compound  theory  energy from the start [eV]
Si: silicon with 3 B added and 4 Si removed, in charge state −2, structure b1d139  DFT-r2SCAN  -2.80